{"compound": "silicon-I", "system": "S-vacancy complex, charge +1, spin 1/2, about Cs symmetry, nucleus: Si with 3 Si at 2.34 Å, with the most spin", "method": "PBEsol on HSE06 geometries", "∫(ρ↑ − ρ↓) dV over the atom's Voronoi cell [electrons]": 0.389}
{"compound": "the gas-phase abstraction Pt(MeCp)(CH3)3 + H → Pt(MeCp)(CH2)(CH3)2 + H2", "method": "ωB97X-D3(BJ)", "molar reaction entropy Δ_rS at T = 298 K and p = 1 bar [J/(mol K)]": 20.9, "zero-point energy difference (products minus reactants) [kJ/mol]": -10.3}
{"compound": "peroxide defect formed by hole self-trapping (charge state +2) in amorphous In-Ga-Zn-O (In:Ga:Zn = 4:1:1)", "system": "Fermi level at the conduction band minimum, against the perfect film", "method": "HISS", "remark": "a learned potential made the glass; not checked against measurements, and a related check on crystals missed", "standard deviation over sites at the top of the valence band of the formation energy (charge +2) [eV]": 0.24}
{"compound": "bare Ru(0001)", "system": "C atom (bonded to 3 H and C; one of 2 alike) of intact adsorbed Ru(EtCp)2, coverage 0.99 per nm²", "method": "PBEsol ΔSCF on r2SCAN+rVV10 geometries", "remark": "not checked against measurements; at best metastable, as a reacted form is lower", "core-level C 1s binding-energy shift (relative to C bonded to 3 H and C in gaseous Ru(EtCp)2, after adding the adsorbate-free surface's work function) [eV]": -0.27}
{"compound": "the reaction Mo(C6H6)2* → Mo(cyclo[CCHCHCHCHCH])(C6H6)* + H* on Si-terminated tetragonal MoSi2(112) precovered with 15.7 Si per nm²", "system": "1.65 nm² cell", "method": "harmonic transition-state theory on r2SCAN+rVV10//rev-vdW-DF2", "remark": "the same calculation in rev-vdW-DF2 missed its lab check on clean surfaces' barriers; the surface itself rearranges; the layer rearranges into a lower form than its reference; the search may have missed a lower arrangement of the layer; the layer is metastable; the barrier may be too low, as DFT didn't follow the whole path; no saddle, as the path falls straight to the products; may be too fast, as any rise to the separated fragments isn't counted", "log10(k_f/s⁻¹) at 200 °C": 13.0, "log10(k_f/s⁻¹) at 300 °C": 13.1, "log10(k_f/s⁻¹) at 400 °C": 13.0, "log₁₀ of the surface reaction probability per collision from the gas phase at 300 °C": 0.0}
{"compound": "bare (010) surface of NiSi (space group Pnma, b < a and b < c)", "system": "surface Ni atom (bonded to H and 5 Si, and to Si of the adsorbate; 0.2 Å above the adsorbate-free surface's top heavy atom) beside intact adsorbed SiH3, coverage 0.89 per nm²", "method": "r2SCAN ΔSCF on r2SCAN+rVV10 geometries", "remark": "its lab check passed, but had no case like this; the thin slab distorts; the surface is metastable, as it has a lower form; at best metastable, as a reacted form is lower", "Ni 2p3/2 binding energy shift relative to the substrate peak [eV]": -0.57, "Ni 2p3/2 BE shift from the substrate line (initial-state part only) [eV]": -0.38, "relaxation contribution to the Ni 2p3/2 chemical shift with respect to the substrate peak [eV]": -0.19}
{"compound": "dissociative ionization of gaseous SiH3(OCH2CF3) by electron impact to give rearranged SiH2(OCH2CF3)⁺, neutral H and 2 outgoing electrons", "method": "PBE0-D3(BJ)//ωB97X-D3(BJ)", "remark": "not checked against measurements", "thermodynamic threshold (T = 0 K) [eV]": 10.32}
{"compound": "CF2 on hydroxylated monoclinic ZrO2(-111) with 4.5 bridging OH per nm²", "system": "coverage 0.75 per nm², intact", "method": "r2SCAN+rVV10", "remark": "not checked against measurements; at best metastable, as a reacted form is lower in r2SCAN+rVV10", "adsorption energy (negative if bound) [eV]": -1.80}
{"compound": "amorphous phase of In-Ga-Zn-O with 2:3:1 cation stoichiometry", "system": "O atom (bonded to 4 In; 2.94 Å from the defect) at an O vacancy (charge 0; the missing O was bonded to 2 In, 1 Ga and 1 Zn; nearest metals Ga at 1.6 Å, In at 1.7 Å, Zn at 2.1 Å, In at 2.5 Å and In at 3.5 Å)", "method": "LAK on r2SCAN geometries", "remark": "such values missed their lab check; a learned potential made the glass", "¹⁷O quadrupole coupling C_Q (eQV_zz/h) [MHz]": -2.04}
{"compound": "gas-phase dissociative ionization e⁻ + Ta(CH2Ph)Cl4 → TaCl4⁺ + CH2Ph + 2 e⁻", "method": "PBE0-D3(BJ)//ωB97X-D3(BJ)", "remark": "not checked against measurements", "thermodynamic threshold (T = 0 K) [eV]": 9.12}
{"compound": "pair of neutral Xe and Re atoms in vacuum", "system": "lowest electronic state found, relative to the separate atoms", "method": "scalar-relativistic PBE0", "remark": "not checked against measurements", "V(r = 0.9 Å) [eV]": 508.7, "V(r = 1 Å) [eV]": 326.5, "V(r = 1.1 Å) [eV]": 213.2}
{"compound": "oxygen vacancy in amorphous gallium–zinc oxide (Ga:Zn atomic ratio 1:5)", "system": "150-atom sample no. 5", "method": "HISS + transition-state theory with r2SCAN prefactors", "remark": "a learned potential made the glass; not checked against measurements", "trap-limited defect diffusivity at 100 °C as log10(D in cm²/s), E_F at the CBM, trapping in charge state 0": -34.4, "trap-limited defect diffusivity at 200 °C as log10(D in cm²/s), E_F at the CBM, trapping in charge state 0": -27.2, "trap-limited defect diffusivity at 300 °C as log10(D in cm²/s), E_F at the CBM, trapping in charge state 0": -22.6, "trap-limited defect diffusivity at 400 °C as log10(D in cm²/s), E_F at the CBM, trapping in charge state 0": -19.3}
{"compound": "(101) surface of α-cristobalite SiO2 with 4.9 fluorine atoms per square nanometer", "system": "etch step (*O)3SiF + Cl(g) → (*O)2SiClF + *O• (Cl• breaking the Si-O back bond, from the Si side), 1.63 nm² cell", "method": "RPBE//r2SCAN+rVV10", "remark": "r2SCAN+rVV10 missed its lab check on barriers; a lower path may exist; semilocal DFT tends to lower or remove radicals' barriers", "E_a (from the adsorbed state) [eV]": 1.14, "E_a,rev [eV]": 0.13, "overall energy barrier (largest rise from any state to a later one) [eV]": 1.28}
{"compound": "nitrogen-containing SiO2 on the (001) surface of silicon", "system": "added F atom (bonded to 1 Si at 1.58 Å; 5.1 Å into the amorphous SiO2 from the interface) at a Si dangling bond (backed by three O) with added F (charge 0; 5.6 Å into the amorphous SiO2 from the interface) in a stack", "method": "HSE06", "remark": "one small model of the interface", "IAO partial charge on F in the ground state [e]": -0.54}
{"compound": "the aqueous oxidation of the Si-As bond of Si(OH)3-AsH2 (a cluster model of arsenic-doped silicon) by peracetic acid", "system": "3 further explicit waters, etchant at 1 mol/L, multistep oxidation", "method": "ωB97M-V/C-PCM//B3LYP-D4", "remark": "this method missed its lab check", "ΔG_RC relative to isolated reactants (T = 25 °C) [kJ/mol]": 25.3, "Gibbs energy of the first transition state relative to the separated reactants (As-O forms and O-O breaks, 25 °C) [kJ/mol]": 90.0, "Gibbs energy of the first intermediate relative to the separated reactants (with the bond whole after the oxidant has split, 25 °C) [kJ/mol]": -223.5, "Gibbs free energy of TS2 (Si–O bond formation) relative to the separated reactants at 25 °C [kJ/mol]": -208.4, "Gibbs energy of the second intermediate relative to the separated reactants (adduct after the oxidant has split, 25 °C) [kJ/mol]": -222.5, "G(TS3, Si-As breaking) − ΣG(isolated reactants) at 25 °C [kJ/mol]": -217.0}
{"compound": "tetragonal (P42/nmc) ZrO2 with Zn on 3.12% of the cation sites and compensating vacancies on 1.56% of the O sites", "system": "clamped to the polar phase's (001) plane at -2% biaxial strain, in its own lowest orientation, one quasi-random Zr31ZnO63 cell", "method": "LDA", "remark": "not checked against measurements", "orientationally averaged ε_∞": 5.54}